Computed values

With r2SCAN, we obtain for La6CuAuGa4 in I4/mmm a ΔH_f of -0.56 eV per atom.